Calculated properties

triclinic lead yttrium oxide PbY$_6$O$_{12}$ (space group P$\bar{1}$, triclinic) by r2SCAN meta-GGA => hole effective mass m$_h$* at 4° to the [011] axis 1.8 m_e, hole effective mass m$_h$* at 9° to the [1$\bar{1}$1] axis 5.4 m_e, m$_h$* (24° from a*) 8.0 m_e
orthorhombic Ba-Ca-Bi compound Ba$_2$CaBi$_2$ (space group Cmc2$_1$, orthorhombic) by r2SCAN+rVV10 => electron density-of-states effective mass 0.44 m_e, 300 K effective density of conduction-band states N$_C$ 7.3e+18 cm^-3, ΔE to next CB 0.57 eV, hole effective mass 0.97 m_e, hole density-of-states effective mass 1.1 m_e, N$_v$ at room temperature 2.8e+19 cm^-3
orthorhombic Ti-Cu-Zn compound TiCu$_6$Zn$_6$ (space group Immm, orthorhombic) by r2SCAN meta-GGA => net spin moment 0.00 μ_B/atom
triclinic calcium manganese chromium oxide Ca$_2$MnCrO$_6$ (space group P$\bar{1}$, triclinic) by r2SCAN+U => V/N 10.4 Å^3/atom
LiIn(IO3)4 (space group P-1) by r2SCAN+rVV10 => m$_h$* (17° from a*) 2.5 m_e, valence-band hole effective mass at an angle of 15° to c 8.0 m_e, hole effective mass m$_h$* at 9° from the b* axis 16 m_e
trigonal TlCrGe$_2$Br$_8$ (space group P$\bar{3}$, trigonal) by r2SCAN+U+rVV10 => electron effective mass m* 2.30 m_e
monoclinic barium neptunium hafnium oxide Ba$_2$NpHfO$_6$ (space group C2/m, monoclinic) by r2SCAN meta-GGA => hull distance 14 meV per atom, cohesive energy of the solid 6.71 eV/atom, ρ$_{calc}$ 8.26 g/cm³, formation energy per atom including spin-orbit coupling -3.529 eV/atom
tetragonal Mg-Au-Al compound Mg$_2$Au$_6$Al (space group P4$_2$/mnm, tetragonal) by r2SCAN meta-GGA => interband ε$_2$ at 3 eV 5.9, interband ε$_2$ at 5 eV 4.6
monoclinic radium cerium tantalum oxide Ra$_2$CeTaO$_6$ (space group C2/m, monoclinic) by r2SCAN+U => electron effective mass along b 0.62 m_e, m$_e$* (2° from [001]) 0.63 m_e, conduction-band effective mass 2° off the bc-plane normal 1.1 m_e
rhombohedral tetratin triphosphide (space group R$\bar{3}$m, rhombohedral) by r2SCAN meta-GGA => ρλ figure of merit along the worst transport axis 31.6 ×10⁻¹⁶ Ω m²
rhombohedral lithium samarium iron oxide LiSm$_2$FeO$_6$ (space group R$\bar{3}$, rhombohedral) by HSE06 hybrid DFT (remark: 4f levels left out) => calculated smallest valence-to-conduction band separation at the same k-point 2.70 eV
CaLa3Fe4O12 (space group Pm) by r2SCAN+U => mean Bader effective charge Q$_B$ of Ca 1.62 e, mean Bader effective charge Q$_B$ of La 2.16 e, mean Bader effective charge Q$_B$ of Fe 1.91 e, mean Bader effective charge Q$_B$ of O -1.31 e